First-principles data

Within derived from the RPA on the spins' coupling (on r2SCAN+U's orbitals), NiFe3O5F in C2, #5 is found to have a RPA energy of the ferromagnetic state relative to the most stable antiparallel order of 196 meV per magnetic atom.
cobalt(III) fluoride (CoF3) in Pnma, #62 was studied in derived from the RPA on the spins' coupling (on r2SCAN+U's orbitals), where its RPA energy of the ferromagnetic state relative to the most stable antiparallel order equals 109 meV per magnetic atom.
Within derived from the RPA on the spins' coupling (on r2SCAN+U's orbitals), Mn3Al2Si3O12 in Ia-3d, #230 (remark: too small to rank the orders) is found to have a RPA energy of the ferromagnetic state relative to the most stable antiparallel order of 3 meV per magnetic atom.
Within derived from the RPA on the spins' coupling (on r2SCAN+U's orbitals), FeSeCl7 in P1 (remark: too small to rank the orders) is found to have a RPA energy of the ferromagnetic state relative to the most stable antiparallel order of 0.0 meV per magnetic atom.
LiV3OF11 in P21 was studied in derived from the RPA on the spins' coupling (on r2SCAN+U's orbitals) (remark: too small to rank the orders), where its RPA energy of the ferromagnetic state relative to the most stable antiparallel order equals 2 meV per magnetic atom.
Fe12Si2O21(OH)2 in C2, #5 was studied in derived from the RPA on the spins' coupling (on r2SCAN+U's orbitals), where its RPA energy of the ferromagnetic state relative to the most stable antiparallel order equals 217 meV per magnetic atom.
Within derived from the RPA on the spins' coupling (on r2SCAN+U's orbitals), Fe3O2F5 in P21/c is found to have a RPA energy of the ferromagnetic state relative to the most stable antiparallel order of 168 meV per magnetic atom.
SrLaFeTcO6 in P4/mmm, #123 was studied in derived from the RPA on the spins' coupling (on r2SCAN+U's orbitals), where its RPA energy of the ferromagnetic state relative to the most stable antiparallel order equals 292 meV per magnetic atom.
Al3CrO6 in R-3, #148 was studied in derived from the RPA on the spins' coupling (on r2SCAN+U's orbitals), where its RPA energy of the ferromagnetic state relative to the most stable antiparallel order equals 89 meV per magnetic atom.
chromium monoxide (CrO) in P42/mmc, #131 was studied in derived from the RPA on the spins' coupling (on r2SCAN+U's orbitals), where its RPA energy of the ferromagnetic state relative to the most stable antiparallel order equals 289 meV per magnetic atom.
Mn3AgAsTe2 in Imm2, #44 was studied in derived from the RPA on the spins' coupling (on r2SCAN+U's orbitals), where its RPA energy of the ferromagnetic state relative to the most stable antiparallel order equals 221 meV per magnetic atom.
ZnFeOCl3 in Pmmn, #59 was studied in derived from the RPA on the spins' coupling (on r2SCAN+U's orbitals), where its RPA energy of the ferromagnetic state relative to the most stable antiparallel order equals 132 meV per magnetic atom.
vanadium(III) oxyfluoride (VOF) in P-1, #2 was studied in derived from the RPA on the spins' coupling (on r2SCAN+U's orbitals), where its RPA energy of the ferromagnetic state relative to the most stable antiparallel order equals 60 meV per magnetic atom.
(H3O)Fe2O(AsF6)4F in Pmn21, #31 was studied in derived from the RPA on the spins' coupling (on r2SCAN+U's orbitals), where its RPA energy of the ferromagnetic state relative to the most stable antiparallel order equals 204 meV per magnetic atom.
MgVO2 in R-3m, #166 was studied in derived from the RPA on the spins' coupling (on r2SCAN+U's orbitals), where its RPA energy of the ferromagnetic state relative to the most stable antiparallel order equals 253 meV per magnetic atom.
FeCN3H6Se2 in P-1, #2 was studied in derived from the RPA on the spins' coupling (on r2SCAN+U's orbitals), where its RPA energy of the ferromagnetic state relative to the most stable antiparallel order equals 526 meV per magnetic atom.
Na6Co2O5 in P42/mnm, #136 was studied in derived from the RPA on the spins' coupling (on r2SCAN+U's orbitals), where its RPA energy of the ferromagnetic state relative to the most stable antiparallel order equals 88 meV per magnetic atom.
Within derived from the RPA on the spins' coupling (on r2SCAN+U's orbitals), Sr3Co2O5Br2 in Ccce is found to have a RPA energy of the ferromagnetic state relative to the most stable antiparallel order of 226 meV per magnetic atom.
Fe3O3(OH)3·H2O in P1, #1 was studied in derived from the RPA on the spins' coupling (on r2SCAN+U's orbitals), where its RPA energy of the ferromagnetic state relative to the most stable antiparallel order equals 164 meV per magnetic atom.
Within derived from the RPA on the spins' coupling (on r2SCAN+U's orbitals), Li6Mn2ON2S in Pc, #7 is found to have a RPA energy of the ferromagnetic state relative to the most stable antiparallel order of 701 meV per magnetic atom.
Within derived from the RPA on the spins' coupling (on r2SCAN+U's orbitals), AgMn2InTe4 in I-42m, #121 is found to have a RPA energy of the ferromagnetic state relative to the most stable antiparallel order of 27 meV per magnetic atom.
Mn5As2Te2 in P-4m2 was studied in derived from the RPA on the spins' coupling (on r2SCAN+U's orbitals), where its RPA energy of the ferromagnetic state relative to the most stable antiparallel order equals 344 meV per magnetic atom.
4H-SrMnO3 in P63/mmc was studied in derived from the RPA on the spins' coupling (on r2SCAN+U's orbitals), where its RPA energy of the ferromagnetic state relative to the most stable antiparallel order equals 104 meV per magnetic atom.